DFT results

Sc₄Ru₂CuSn (#166) by r²SCAN => wavelength at the reflectance minimum 420 nm, dip reflectance 42 %